First-principles data

ZrSnS3Se (Cm, #8), neutral antisite Se on the S sublattice (site 1 of 3), 36-site supercell, all Δμ = 0 relative to the elemental phases
functional: HSE06+D3(BJ)
remark: doubtful: it includes the strain energy of another functional's geometry
ΔE_f: 0.28 eV

Pd2Te3 (R-3m), neutral Pd-on-Te antisite (3-fold site), 35-atom cell, Pd-rich
functional: PET-OMAD-S (machine-learned potential)
ΔE_f: 0.29 eV

CaAl2As2 (R-3m, #166), neutral Ca vacancy, 65-site supercell, all Δμ = 0 relative to the elemental phases
functional: DFT (LDA)
remark: doubtful: it includes the strain energy of another functional's geometry
ΔE_f: 3.38 eV

Zr8C3N4 (C2/m, #12), neutral antisite C on the N sublattice (site 3 of 3), 30-site supercell, all Δμ = 0 relative to the elemental phases
functional: DFT-PBEsol
ΔE_f: 1.99 eV

WCo2Ni (P4/mmm, #123), neutral antisite W on the Ni sublattice, 32-site supercell, all Δμ = 0 relative to the elemental phases
functional: DFT-r2SCAN
ΔE_f: 1.16 eV

Hf4C3S (P63/mmc, #194), neutral antisite C on the S sublattice, 48-site supercell, all Δμ = 0 relative to the elemental phases
functional: PET-OMAD-S (machine-learned potential)
ΔE_f: 2.85 eV

In3Ga4As2Sb5 (P1, #1), neutral Sb vacancy (site 4 of 5), 28-site supercell, all Δμ = 0 relative to the elemental phases
functional: r2SCAN+D4+SOC
remark: doubtful: it includes the strain energy of another functional's geometry
ΔE_f: 2.87 eV

ScZr4Se8 (R-3m, #166), neutral C interstitial, 26-site supercell, all Δμ = 0 relative to the elemental phases
functional: DFT-r2SCAN
ΔE_f: 2.17 eV